Computed values

| Compound | Space group | Theory | Lowest optical phonon at the zone centre (negative if imaginary) [cm⁻¹] |
|---|---|---|---|
| SrGeF6 (strontium hexafluorogermanate) | R-3m | PET-MAD-S 1.6+D3(BJ) (machine-learned potential) | -68.18 |